DFT results

Formula; Symmetry; System; Functional; Result
tetragonal Mg6NiPd4Pt; I4/mmm; +1.6% strain applied along the [001] axis; rMS-RPBEl; electronic DOS in a window of about ±0.4 eV centered on the Fermi energy 0.287 states/eV per atom
trigonal AsBiO6Sr; P312; (0001)-plane biaxial strain: -2.4%; r²SCAN+D3(BJ); cell volume per atom 13.7 Å3/atom